Simulation summary

Q: What does r2SCAN meta-GGA give for the YMn7O12(310) surface in No. 204?
A: The surface energy is 1.23 J/m².

Q: What does r2SCAN meta-GGA give for the (211) surface of TiGe in Pnma?
A: The surface energy is 1.39 J/m².

Q: What does r2SCAN meta-GGA give for the V4Ni2N(100) surface in No. 227?
A: The surface energy is 3.09 J/m².

Q: What does r2SCAN+U give for the Mg4Mn5Te3O18(1-20) surface in No. 2?
A: The surface energy is 1.12 J/m².

Task: estimate the r2SCAN+rVV10 result for the antifluorite Ca2Sn(331) surface.
Answer: surface energy 0.72 J/m²

Q: What does r2SCAN meta-GGA give for the Pd16B3(31-1) surface in No. 15?
A: The surface energy is 1.73 J/m².

Task: estimate the r2SCAN meta-GGA result for the (211) surface of CaHg3Sn in Pm-3m.
Answer: surface energy 0.44 J/m²

Task: estimate the r2SCAN meta-GGA result for the (102) surface of Hg3ZnTe4 in I-42m.
Answer: surface energy 0.19 J/m²

Task: estimate the r2SCAN+rVV10 result for the (123) surface of ZnIn2SnP4 in I-4.
Answer: surface energy 1.04 J/m²

Q: What does r2SCAN meta-GGA give for the BaY2ZnO5(100) surface in No. 62?
A: The surface energy is 1.19 J/m².

Task: estimate the r2SCAN meta-GGA result for the Ag16In7B8AsS32(102) surface in No. 82.
Answer: surface energy 0.35 J/m²

Q: What does r2SCAN meta-GGA give for the Ag2MgGeSe4(101) surface in No. 82?
A: The surface energy is 0.36 J/m².

Task: estimate the r2SCAN meta-GGA result for the (20-25) surface of Ta4V9 in R-3m.
Answer: surface energy 2.73 J/m²

Q: What does r2SCAN meta-GGA give for the Pt2B(10-11) surface in No. 194?
A: The surface energy is 1.26 J/m².

Q: What does r2SCAN meta-GGA give for the HgO2(11-1) surface in No. 12?
A: The surface energy is 0.19 J/m².

Q: What does r2SCAN meta-GGA give for the (10-13) surface of MgV2Ru3 in P-3m1?
A: The surface energy is 2.61 J/m².